DFT results

Al2 Ga1 La5 (I4/mcm, No. 140) by r2SCAN → plasma energy ħω_p 2.13 eV, vF,rms 2.55 ×10⁵ m/s, electrical resistivity times electron MFP 30.2 ×10⁻¹⁶ Ω m², lowest plasma frequency ωp 1.71 eV, largest intraband plasma frequency 2.79 eV, best-axis ρλ 19.7 ×10⁻¹⁶ Ω m²
Al1 La2 Si1 (Amm2, No. 38) by r2SCAN → plasma energy ħω_p 2.33 eV, vF,rms 3.64 ×10⁵ m/s, electrical resistivity times electron MFP 35.8 ×10⁻¹⁶ Ω m², lowest plasma frequency ωp 1.70 eV, largest intraband plasma frequency 3.13 eV, best-axis ρλ 22.2 ×10⁻¹⁶ Ω m²
Al3 Au6 Sr2 (R-3c, No. 167) by r2SCAN → plasma energy ħω_p 3.58 eV, vF,rms 5.30 ×10⁵ m/s, electrical resistivity times electron MFP 22.1 ×10⁻¹⁶ Ω m², lowest plasma frequency ωp 3.18 eV, largest intraband plasma frequency 3.77 eV, best-axis ρλ 20.0 ×10⁻¹⁶ Ω m²
NbO-type molybdenum mononitride by r2SCAN → plasma energy ħω_p 5.29 eV, vF,rms 5.66 ×10⁵ m/s, electrical resistivity times electron MFP 10.2 ×10⁻¹⁶ Ω m²
inverse Heusler Mn2NiIn by r2SCAN → plasma energy ħω_p 4.46 eV, vF,rms 4.98 ×10⁵ m/s, electrical resistivity times electron MFP 12.8 ×10⁻¹⁶ Ω m², transport spin polarisation -21 %
Ag1 Mg2 Pt1 (P4/mmm, No. 123) by r2SCAN → plasma energy ħω_p 7.33 eV, vF,rms 9.78 ×10⁵ m/s, electrical resistivity times electron MFP 9.71 ×10⁻¹⁶ Ω m², lowest plasma frequency ωp 7.02 eV, largest intraband plasma frequency 7.92 eV, best-axis ρλ 9.71 ×10⁻¹⁶ Ω m²
Ni3 Zn2 (R-3m, No. 166) by r2SCAN → plasma energy ħω_p 5.11 eV, vF,rms 4.21 ×10⁵ m/s, electrical resistivity times electron MFP 8.30 ×10⁻¹⁶ Ω m², lowest plasma frequency ωp 4.83 eV, largest intraband plasma frequency 5.25 eV, best-axis ρλ 8.27 ×10⁻¹⁶ Ω m²
Mg12RhIn3 (P4/mmm) by r2SCAN → plasma energy ħω_p 6.04 eV, vF,rms 8.60 ×10⁵ m/s, electrical resistivity times electron MFP 12.2 ×10⁻¹⁶ Ω m², lowest plasma frequency ωp 5.49 eV, largest intraband plasma frequency 6.29 eV, best-axis ρλ 11.3 ×10⁻¹⁶ Ω m²
Mo1 Rh1 Ti2 (P4/mmm, No. 123) by r2SCAN → plasma energy ħω_p 4.62 eV, vF,rms 3.87 ×10⁵ m/s, electrical resistivity times electron MFP 10.1 ×10⁻¹⁶ Ω m², lowest plasma frequency ωp 4.08 eV, largest intraband plasma frequency 4.86 eV, best-axis ρλ 8.84 ×10⁻¹⁶ Ω m²
Cr2 Ga1 N1 (P63/mmc, No. 194) by r2SCAN → plasma energy ħω_p 1.97 eV, vF,rms 1.91 ×10⁵ m/s, electrical resistivity times electron MFP 28.3 ×10⁻¹⁶ Ω m², lowest plasma frequency ωp 1.96 eV, largest intraband plasma frequency 1.98 eV, best-axis ρλ 27.7 ×10⁻¹⁶ Ω m²
Ag1 Ba1 In1 Sn2 (I4mm, No. 107) by r2SCAN → plasma energy ħω_p 5.37 eV, vF,rms 9.47 ×10⁵ m/s, electrical resistivity times electron MFP 17.2 ×10⁻¹⁶ Ω m², lowest plasma frequency ωp 3.59 eV, largest intraband plasma frequency 6.06 eV, best-axis ρλ 14.0 ×10⁻¹⁶ Ω m²
As2 Cu2 O4 Te2 Y1 (C2/m, No. 12) by r2SCAN → plasma energy ħω_p 2.10 eV, vF,rms 4.03 ×10⁵ m/s, electrical resistivity times electron MFP 46.3 ×10⁻¹⁶ Ω m², lowest plasma frequency ωp 0.14 eV, largest intraband plasma frequency 2.74 eV, best-axis ρλ 26.1 ×10⁻¹⁶ Ω m²
Ca2 Ga4 Pd5 (Fmmm, No. 69) by r2SCAN → plasma energy ħω_p 3.66 eV, vF,rms 4.87 ×10⁵ m/s, electrical resistivity times electron MFP 20.3 ×10⁻¹⁶ Ω m², lowest plasma frequency ωp 2.83 eV, largest intraband plasma frequency 4.90 eV, best-axis ρλ 12.6 ×10⁻¹⁶ Ω m²
B3 Ni4 (C2/c, No. 15) by r2SCAN → plasma energy ħω_p 2.97 eV, vF,rms 2.68 ×10⁵ m/s, electrical resistivity times electron MFP 16.5 ×10⁻¹⁶ Ω m², lowest plasma frequency ωp 2.70 eV, largest intraband plasma frequency 3.26 eV, best-axis ρλ 14.8 ×10⁻¹⁶ Ω m²
Al3 Pd1 Si2 Zr3 (P-62m, No. 189) by r2SCAN → plasma energy ħω_p 2.89 eV, vF,rms 3.10 ×10⁵ m/s, electrical resistivity times electron MFP 21.9 ×10⁻¹⁶ Ω m², lowest plasma frequency ωp 2.56 eV, largest intraband plasma frequency 3.03 eV, best-axis ρλ 21.4 ×10⁻¹⁶ Ω m²
Ni1 Pd1 Te4 (P2/m, No. 10) by r2SCAN+rVV10 → plasma energy ħω_p 4.69 eV, vF,rms 6.26 ×10⁵ m/s, electrical resistivity times electron MFP 15.3 ×10⁻¹⁶ Ω m², lowest plasma frequency ωp 4.30 eV, largest intraband plasma frequency 5.04 eV, best-axis ρλ 13.8 ×10⁻¹⁶ Ω m²
Pt6 Rh5 Ru1 (Immm, No. 71) by r2SCAN → plasma energy ħω_p 4.59 eV, vF,rms 2.88 ×10⁵ m/s, electrical resistivity times electron MFP 7.44 ×10⁻¹⁶ Ω m², lowest plasma frequency ωp 4.50 eV, largest intraband plasma frequency 4.66 eV, best-axis ρλ 7.11 ×10⁻¹⁶ Ω m²
Ca3 Ge4 Pt2 Rh2 (Immm, No. 71) by r2SCAN → plasma energy ħω_p 3.13 eV, vF,rms 4.43 ×10⁵ m/s, electrical resistivity times electron MFP 24.2 ×10⁻¹⁶ Ω m², lowest plasma frequency ωp 2.44 eV, largest intraband plasma frequency 3.82 eV, best-axis ρλ 17.5 ×10⁻¹⁶ Ω m²
Cu1 Mg1 Sr6 (Amm2, No. 38) by r2SCAN → plasma energy ħω_p 2.09 eV, vF,rms 2.94 ×10⁵ m/s, electrical resistivity times electron MFP 36.4 ×10⁻¹⁶ Ω m², lowest plasma frequency ωp 1.91 eV, largest intraband plasma frequency 2.34 eV, best-axis ρλ 29.1 ×10⁻¹⁶ Ω m²
La1 Mg4 Sc1 (Cm, No. 8) by r2SCAN → plasma energy ħω_p 3.02 eV, vF,rms 3.66 ×10⁵ m/s, electrical resistivity times electron MFP 21.5 ×10⁻¹⁶ Ω m², lowest plasma frequency ωp 1.92 eV, largest intraband plasma frequency 3.84 eV, best-axis ρλ 13.5 ×10⁻¹⁶ Ω m²
C2 Ge1 P1 V4 (P-6m2, No. 187) by r2SCAN → plasma energy ħω_p 4.07 eV, vF,rms 3.18 ×10⁵ m/s, electrical resistivity times electron MFP 10.9 ×10⁻¹⁶ Ω m², lowest plasma frequency ωp 3.88 eV, largest intraband plasma frequency 4.16 eV, best-axis ρλ 10.3 ×10⁻¹⁶ Ω m²
Ge4 Pt3 Ru1 Y2 (P-4m2, No. 115) by r2SCAN → plasma energy ħω_p 4.04 eV, vF,rms 5.78 ×10⁵ m/s, electrical resistivity times electron MFP 17.8 ×10⁻¹⁶ Ω m², lowest plasma frequency ωp 2.01 eV, largest intraband plasma frequency 4.75 eV, best-axis ρλ 13.0 ×10⁻¹⁶ Ω m²
Cu6 Mg1 Zn6 (Immm, No. 71) by r2SCAN → plasma energy ħω_p 6.71 eV, vF,rms 9.34 ×10⁵ m/s, electrical resistivity times electron MFP 10.7 ×10⁻¹⁶ Ω m², lowest plasma frequency ωp 6.50 eV, largest intraband plasma frequency 7.10 eV, best-axis ρλ 9.87 ×10⁻¹⁶ Ω m²
MoFe2Ni (P4/mmm) by r2SCAN → plasma energy ħω_p 4.69 eV, vF,rms 4.10 ×10⁵ m/s, electrical resistivity times electron MFP 10.3 ×10⁻¹⁶ Ω m², lowest plasma frequency ωp 4.63 eV, largest intraband plasma frequency 4.73 eV, best-axis ρλ 9.99 ×10⁻¹⁶ Ω m²